Computed values

CuIn2PSe2 (space group I-4m2, No. 119)
functional: r²SCAN
E_form: -0.50 eV per atom

PtTeSe (space group R3m, No. 160)
functional: r2SCAN+rVV10
E_form: -0.39 eV per atom

KSrLa3Te10(001) surface (space group I4mm, No. 107)
functional: r2SCAN+rVV10
surface energy γ: 0.33 J m⁻²

K3Na3Sc2In4O12 (space group C2/m, No. 12)
functional: HSE06, with r2SCAN's spin-orbit correction
calculated bandgap of the photodiode absorber: 4.19 eV

rubidium tantalate (space group R-3, No. 148)
functional: HSE
calculated band gap E_g: 6.07 eV

Li2Y2MgZr3N7 (space group R3m, No. 160)
functional: r²SCAN
magnetic moment: 0.00 Bohr magnetons per atom

Sr3La2Al2O7(O2)2 (space group I4/mmm, No. 139)
functional: r²SCAN
mass per unit volume: 5.52 g/cc
E_hull (compound itself excluded from the hull): 35 meV atom⁻¹
atomization energy per atom: 5.88 eV per atom

WMo2Se2S4(01-18) surface (space group P3m1, No. 156)
functional: r2SCAN+rVV10
remark: may be polar
surface energy γ: 1.10 J m⁻²